First-principles data

Y6In2BO [Fm-3m]
functional: r²SCAN
Im ε_inter at ħω = 0.5 eV: 0.00
Im ε_inter at ħω = 0.75 eV: 1.7
Im ε_inter at ħω = 1 eV: 18
Im ε_inter at ħω = 1.25 eV: 31
Im ε_inter at ħω = 1.5 eV: 23
Im ε_inter at ħω = 2 eV: 17

CsPb₂BiBr₈ [#10]
functional: r²SCAN+rVV10 shifted to the HSE06 gap
refractive index at 37° from [001] at a wavelength of 589 nm: 2.20
real part of the refractive index for E ∥ b at 589 nm: 2.24
refractive index n at 37° from [100] (λ = 589 nm): 2.35